Simulation summary

XeF2 adsorbed on Si0.5Ge0.5(100)-(2×1), with one H on each dimer atom, coverage 0.82 per nm², intact
functional: r²SCAN+rVV10
remark: one random arrangement of the alloy; at best metastable, as a reacted form is lower in r2SCAN+rVV10
minimum non-bonding separation of adsorbate F from surface Ge: 3.06 Å
maximum change in Xe–F bond length upon adsorption: 0.024 Å

adsorbed Ir4 cluster on an α-cristobalite SiO$_{2}$(101) slab with areal densities of 2.4 nm⁻² for OSi(CH3)3 and 2.4 nm⁻² for OH, putative global minimum, unreacted with the surface
functional: r²SCAN+rVV10
remark: this method missed its lab check; may include a change of the surface itself; an atom lies within the surface; rests on an intact structure that is metastable against reacting with the surface; the flat form isn't level
island binding energy per atom with respect to well-separated adatoms (> 0 if bound): 2.08 eV
detachment energy of one atom to an isolated adatom: 2.89 eV
energy per atom above the bulk-metal reference: 3.66 eV
binding energy per atom relative to free atoms (positive = bound): 3.92 eV
fragmentation energy into adsorbed clusters of 2 and 2 atoms: 4.29 eV

H2S adsorbed on bare θ-TaN(0001), ending in Ta, coverage 1.12 per nm², intact
functional: r²SCAN+rVV10
remark: this method missed its lab check; the surface is metastable, as it has a lower form; at best metastable, as a reacted form is lower in r2SCAN+rVV10
binding energy to the surface (negative if bound): -1.82 eV

elementary step cyclo[C(CH$_{2}$CH$_{3}$)(SiI$_{2}$)CHCHCHCH]* → cyclo[C(CH$_{2}$CH$_{3}$)(SiI)CHCHCHCH]* + I* on the Ni/Si-terminated NiSi(111) surface
functional: RPBE//rev-vdW-DF2
remark: not checked against measurements
energy change of the surface reaction, each species adsorbed on its own: -0.60 eV

one Ni dopant at a first-layer Cu lattice site of the Cu(100) slab
functional: BEEF-vdW on rescaled rev-vdW-DF2 geometries
remark: the same calculation in rev-vdW-DF2 missed its lab check on pure metals; run without spin, though it may be magnetic
Ni-for-Cu replacement energy (reference states: ferromagnetic solid for Ni, elemental solid for Cu): 0.35 eV
segregation energy relative to the equivalent site 5.4 Å below the surface (negative if this site is favored): 0.37 eV

zinc-blende GaP (F-43m, No. 216), Mg replacing Ga
functional: r²SCAN with HSE06 band edges
remark: this method missed its lab check
maximum stable charge state, q$_{max}$: 0.00 e
lowest stable charge state q: -1 e

HfO$_{2}$(-111) (monoclinic, hydroxylated, 2.3 terminal OH nm⁻² + 2.3 bridging OH nm⁻²), C atom (in C5H7O2; bonded to 3 H and C; one of 2 alike) of reacted acetylacetone (enol) (split into C5H7O2 (on Hf) and H (on O)), at a coverage of 0.76/nm²
functional: HSE06 ΔSCF on r²SCAN+rVV10 geometries
remark: its lab check passed, but had no case like this; other products may be lower
BE(C 1s) relative to E$_{vac}$ of the surface prior to adsorption (single-line experimental calibration): 290.42 eV

H interstitial in amorphous In-Ga-Zn-O (In:Ga:Zn = 2:1:1)
functional: HISS
remark: a learned potential made the glass; not checked against measurements; some of its traps are shallow in r2SCAN, and may ionise in a larger cell
σ of ε(+1/-1) over sites: 0.30 eV
spread (1σ) of the +1/-1 defect transition level over sites, once any downhill hop has occurred in each charge state: 0.29 eV

H$_{3}$O⁺-assisted cleavage of the Si-O bond in the HSQ model cluster SiH$_{2}$(OSiH$_{3}$)-OSiH$_{3}$ by aqueous HF, explicit solvation by 3 extra waters, 1 molar etchant in preassociated form, associative channel
functional: ωB97M-V/SMD//B3LYP-D4
remark: this method missed its lab check
ΔE$_{el}$(separated reactants → product complex): -42.0 kJ/mol

amorphous In-Ga-Zn oxide (In:Ga:Zn = 5:1:6), Ga atom (with a share of the trapped electrons; neighbours O at 1.86, 1.89 and 1.90 Å; nearest metal In at 2.59 Å; 1.49 Å from the defect) at an O vacancy (charge 0; the missing O was bonded to 2 In and 1 Ga; nearest metals Ga at 1.5 Å, In at 1.8 Å, Zn at 3.2 Å, In at 3.3 Å and Zn at 3.4 Å)
functional: LAK ΔSCF on r²SCAN geometries
remark: not checked against measurements; a learned potential made the glass; includes a lasting rearrangement of the glass
Ga 2p XPS binding energy shift vs. the mean over Ga atoms in the defect-free film: -0.50 eV

low-density non-crystalline InGaZnO$_{4}$ (mass density 4.75 g/cm³), O atom (bonded to 1 In and 2 Ga; 3.07 Å from the defect) at interstitial H (charge -1; as H on metal; nearest metals Zn at 1.7 Å, In at 2.2 Å, In at 2.2 Å, Ga at 2.9 Å and In at 3.3 Å)
functional: LAK on r²SCAN geometries
remark: such values missed their lab check; a learned potential made the glass; usually not the lowest form at this charge; includes a lasting rearrangement of the glass
NQCC C_Q for ¹⁷O: 5.61 MHz

the gas-phase dissociative electron attachment e⁻ + MoEtCl4 → MoCl4⁻ + C2H5
functional: PBE0-D3(BJ)//ωB97X-D3(BJ)
remark: not checked against measurements
thermodynamic threshold energy at 0 K: -1.79 eV

gas-phase dissociative ionization e⁻ + FeCpMe(CO) → FeCp(CO) + CH3⁺ + 2 e⁻
functional: ωB97M-V//ωB97X-D3(BJ)
remark: not checked against measurements
thermodynamic threshold energy at 0 K: 11.62 eV

gaseous GaOCl, name: chlorooxogallium
functional: ωB97X-D3(BJ)
Hirshfeld charge of the gallium atom: 0.62 e
Hirshfeld charge of the oxygen atom: -0.50 e
Hirshfeld charge of the chlorine atom: -0.13 e

gas-phase ion-pair formation e⁻ + Zr(iPr)Cl3 → ZrCl3⁻ + iPr⁺ + e⁻
functional: ωB97M-V//ωB97X-D3(BJ)
remark: not checked against measurements; a ground state's spin is unsure
thermodynamic threshold energy at 0 K: 8.47 eV

4H-CSi, Rh interstitial, ground-state configuration in each charge state
functional: DFT (r2SCAN)
remark: the spin is unsure; not checked against measurements
ΔV$_{rel}$ (q = +1, E$_{F}$ = E$_{V}$): 15.2 Å³
relaxation volume of the defect with charge +1, electron chemical potential at the CBM: 15.6 Å³
dE_f/dε_∥ ((001) biaxial strain, tension positive, charge state +1, E$_{F}$ = E$_{VBM}$): -467 meV/%
formation energy change per unit tensile strain under [100] uniaxial stress, q = +1, E$_{F}$ at the valence band maximum: -187 meV/%

cluster of 6 W atoms on the bare TiN(100) surface, most stable isomer not lying flat on the surface
functional: r²SCAN+rVV10
remark: the program warned about an electronic state
closest W···W contact within the cluster: 2.31 Å
distance to the nearest surface N atom: 2.02 Å
Q$_{Bader}$ of the cluster: 0.24 e
total Hirshfeld spin moment of the cluster: 0.3 μB
energy to detach the cluster from the support with its shape held frozen (positive if bound): 12.50 eV

gaseous AlMe2(NHtBu), name: (tert-butylamido)dimethylaluminium
functional: binary-encounter-Bethe (BEB) theory on Hartree-Fock orbitals with an ωB97M-V threshold
remark: not checked against measurements
total electron-impact ionization cross section at 10 eV: 0.249 Å²
total electron-impact ionization cross section at 12 eV: 0.782 Å²
total electron-impact ionization cross section at 15 eV: 2.54 Å²
total electron-impact ionization cross section at 20 eV: 7.55 Å²
total electron-impact ionization cross section at 30 eV: 14.7 Å²
total electron-impact ionization cross section at 50 eV: 20.6 Å²

gaseous IrO(OH)2⁺, singlet, cation of: dihydroxooxoiridium
functional: ωB97M-V//ωB97X-D3(BJ)
singlet-to-triplet electronic energy change: 0.36 eV

amorphous silicon oxycarbide with 9% C and no H (modelled as Si42C10O64), reaction Si-O + H2 → Si-H + H-O of one molecule with one Si-O bond, at one 1.68 Å bond picked for a low product, with the attacked Si bonded to 3 O and 1 C, and the leaving O to 2 Si at an angle of 125° to the bond
functional: PBE0-D3(BJ) on r²SCAN+rVV10 geometries
remark: the same calculation in r2SCAN+rVV10 missed its lab check on reaction energies; the glass is a bond-switching model
E(product) − E(empty glass) − E(free molecule): -0.67 eV

monoclinic Ga$_{2}$O$_{3}$, N replacing O next to F replacing O, charge +1, spin 1/2, on the O site with 3 Ga at a mean 1.91 Å and the O site with 3 Ga at a mean 1.87 Å, about C1 symmetry, nucleus: Ga with 3 O at 1.83 to 1.86 Å and 1 N at 1.90 Å, 1.9 Å from the atom with the most spin
functional: hybrid DFT (HSE06)
remark: the isotropic part lacks core polarization
⁶⁹Ga A-tensor eigenvalue of least magnitude: -113 MHz
intermediate-magnitude principal value of the ⁶⁹Ga hyperfine tensor: -120 MHz
largest-magnitude principal value of the ⁶⁹Ga hyperfine tensor: -122 MHz

[VO(HO$_{2}$)(O$_{2}$)(H$_{2}$O)] (solvent: water), roughly pentagonal pyramidal, singlet, ligand bound by 3 O and 1 OH, protonated at coordinated O; ligand, in any protonation state: peroxide
functional: ωB97M-V/SMD//B3LYP-D4 with no outer waters
HOMO level: -9.728 eV
orbital energy of the possibly diffuse LUMO: 0.014 eV
implicit-solvent free energy of solvation: -114.4 kJ/mol
dipole moment μ: 7.18 D

α-Al2O3 (R-3c), Zr on Al's site next to interstitial H, charge -2, C3 symmetry, local vibrational mode: the highest of 2, an asymmetric Al-H-Zr stretch
functional: DFT (r2SCAN)
mode kinetic energy fraction on the defect H: 0.99
angle between the c axis and the displacement of the defect H atom: 0 °

single Co adatom on a pseudomorphic Ni monolayer on Co(0001)
functional: r²SCAN+rVV10
remark: not checked against measurements; the added element's arrangement is assumed
hopping barrier along the easiest diffusion direction: 0.047 eV

amorphous oxide of In and Ga in the atomic ratio 1:1, O atom (bonded to 2 In and 1 Ga; 3.60 Å from the defect) at interstitial H (charge -1; as a hydroxyl; nearest metals Ga at 2.6 Å, In at 2.6 Å, In at 2.6 Å, In at 2.7 Å and In at 3.2 Å)
functional: LAK on r²SCAN geometries
remark: such values missed their lab check; a learned potential made the glass; it may ionize in a larger cell; metals trap two of the electrons, and in HSE06 such forms are almost never as stable as charge +1
NQCC C_Q for ¹⁷O: 5.77 MHz

the reaction Rh(acac)(cod)* → Rh(cod)* + acac* on Rh(111) precovered with 1.3 acac per nm², 1.57 nm² cell, acac: acetylacetonate, cod: 1,5-cyclooctadiene
functional: r²SCAN+rVV10//rev-vdW-DF2
remark: the same calculation in rev-vdW-DF2 missed its lab check on clean surfaces' barriers; the slab's lower magnetic state isn't used; the clean surface's value is doubtful
ΔΔE_TS (covered − clean, each vs. gas phase): 0.40 eV

MoI* → Mo* + I* on Mo(110)
functional: optB88-vdW//rev-vdW-DF2
remark: the same calculation in rev-vdW-DF2 missed its lab check
E$_{a}$ from the adsorbed reactant: 0.13 eV

La-substituted wurtzite GaN (33.3% cation-site substitution), (0001) film, -2% biaxial strain, one Ga$_{32}$La$_{16}$N$_{48}$ SQS, single-domain
functional: DFT (LDA)
remark: the same calculation in r2SCAN+rVV10 missed its lab check; functionals disagree widely
clamped-film piezoelectric coefficient d$_{33}$,f along the film normal: 1.41 pm/V

amorphous In-Ga-Zn oxide (In:Ga:Zn = 1:1:4), Ga atom (with a share of the trapped electrons; neighbours O at 1.81, 1.87 and 1.88 Å; nearest metal Ga at 2.71 Å; 1.64 Å from the defect) at an O vacancy (charge 0; the missing O was bonded to 2 Ga and 1 Zn; nearest metals Ga at 1.4 Å, Ga at 1.6 Å, Zn at 1.7 Å, Ga at 3.1 Å and Ga at 3.5 Å)
functional: r²SCAN ΔSCF
remark: not checked against measurements; a learned potential made the glass
Ga 2p XPS binding energy shift vs. the mean over Ga atoms in the defect-free film: -0.22 eV

(31-44) twin boundary in WC-type WC
functional: DFT (r2SCAN)
remark: not checked against measurements
E$_{GB}$: 3.956 J/m2
area-normalized excess volume: 0.24 Å

reactant complex of the gas-phase reaction HfCpCl3 + C6H5OH → Hf(OC6H5)CpCl2 + HCl, singlet; second reactant: a molecular model of a phenolic hydroxyl; surface modeled: an oxidised carbon mask, or a resist
functional: PW6B95-D3(BJ)//ωB97X-D3(BJ)
remark: not checked against measurements
relative enthalpy ΔH at 298 K (isolated reactants taken as zero): -35.6 kJ/mol

wurtzite AlN with Lu on 8.33% of the cation sites, (0001) film at 0% biaxial strain, one quasi-random Al44Lu4N48 cell, uniform polarization reversal through the layered hexagonal structure
functional: DFT (LDA)
remark: not checked against measurements
polarisation switching barrier: 368.9 meV per formula unit
ΔE between final and initial polarization states, E$_{final}$ − E$_{initial}$, with dopants kept on their original sites: 0.2 meV per formula unit
switched charge density along c divided by two (P$_{s}$): 129.1 μC/cm²